r²SCAN+rVV10 gives the fluorinated rutile SnO2(110) surface (4.7 terminal and 4.7 bridging F per nm²) after adsorption of 6.2 HF per nm² (cell area 1.29 nm²) (remark: a rebuilt layer, which a real surface needn't reach; from a provisional projection; sensitive to the slab's thickness) a mean F-Sn ICOHP (added F bonded to 1 Sn) of -5.54 eV and a mean F-Sn bond order ICOBI (added F bonded to 1 Sn) of 0.52.